Within r2SCAN+rVV10, a single Rh adatom on Cu(111) (remark: functionals disagree on its spin) is found to have a closest Cu separation at the diffusion saddle point (lowest-barrier hop) of 2.37 Å, an elevation above the unadsorbed surface's outermost atom at the activated state of the easiest hop of 1.84 Å, a net atomic charge from Bader analysis at the saddle of the easiest hop of -0.13 e and an absolute Hirshfeld spin moment of the adatom at the saddle point of the easiest hop of 1.13 μB.